* RhRuMnZr in F-43m: r2SCAN bare intraband plasma frequency ħω_p 3.95 eV, lowest plasmon energy ħω_pl 10.08 eV, solar-weighted absorptance of an optically thick sample 42 %, fraction of daylight transmitted by a 10-nm-thick film 19 %, mean ε2 over 800–2500 nm (interband only, no Drude term) 41
* Sc4RhAu2Zn in R-3m: r2SCAN shortest Sc–Rh distance 2.77 Å, shortest Sc–Au distance 2.82 Å, shortest Sc–Zn distance 2.93 Å
* Re3Nb2Hf in P4/mmm: r2SCAN ħω_p 5.78 eV, r.m.s. Fermi speed 5.75 ×10⁵ m/s, figure of merit ρ_0λ 9.73 ×10⁻¹⁶ Ω m², lowest plasma frequency ω_p 5.42 eV, max. plasma freq. 5.95 eV, ρ × λ (best axis) 9.36 ×10⁻¹⁶ Ω m²
* SnCsI2Cl in Cm: r2SCAN+rVV10 electron effective mass along [010] 0.14 m_e, a-axis electron effective mass 0.14 m_e, electron effective mass along c 1.2 m_e
* Ti4VPd3 in P4/mmm: r2SCAN enthalpy of formation -0.41 eV atom⁻¹
* C18H17NO4 in P21: r2SCAN+rVV10 calculated bandgap 2.55 eV
* AgAuSn2 in R3m: r2SCAN maximum ρλ over the transport axes 12.0 ×10⁻¹⁶ Ω m²
* In3Te2Se in I4/mmm: r2SCAN+rVV10 N_5s(E_F) of In in states/(eV·In atom) 0.35, N_5p(E_F) of In in states/(eV·In atom) 0.17, N_5s(E_F) of Te in states/(eV·Te atom) 0.024, N_5p(E_F) of Te in states/(eV·Te atom) 0.36, N_4p(E_F) of Se in states/(eV·Se atom) 0.37
* Bi2CaF11 in Ibam: r2SCAN N_3d(E_F) of Ca in states/(eV·Ca atom) 0.046, N_6s(E_F) of Bi in states/(eV·Bi atom) 0.52, N_6p(E_F) of Bi in states/(eV·Bi atom) 0.043, N_2p(E_F) of F in states/(eV·F atom) 0.16
* C11H16N2O4S in P21: r2SCAN+rVV10 occupation n_2p per C atom 2.6, VBM-referenced center of mass of the occupied C 2p partial DOS -5.99 eV, occupation n_1s per H atom 0.6, VBM-referenced center of mass of the occupied H 1s partial DOS -6.17 eV, occupation n_2p per O atom 4.5, VBM-referenced center of mass of the occupied O 2p partial DOS -4.60 eV
* DyPtSb in F-43m: r2SCAN B_0 110 GPa
* Rh6Cu5Sb in Cmmm: r2SCAN saturation magnetization 0.22 T, spin polarization of the density of states at the Fermi level -42 %